Simulation summary

Formula & Symmetry & System & Functional & Result \\
\hline
Ru5Pt4 & I4/mmm & +2% uniaxial strain along [110] & PBEsol+DMFT & computed bandgap 0.00 eV \\
monoclinic SrHOCl & C2/m & - & r²SCAN & mean atomic volume 18.7 Å³/atom \\
MnCo2Pd8 & C2/m & - & PBEsol & Pd-site bond length averaged over the 12 nearest neighbours 2.703 Å \\
triclinic C$_{16}$H$_{12}$N$_2$O$_8$PtS$_4$ & P$\bar{1}$ & at 2 GPa & TM & electron effective mass 1.12 m_0 \\